Calculated properties

We ran r²SCAN on the (001) surface of Ba2InGa3Al4 (space group P-4m2) (ending in half a plane of Ba over Al) and found that its WF is 2.55 eV.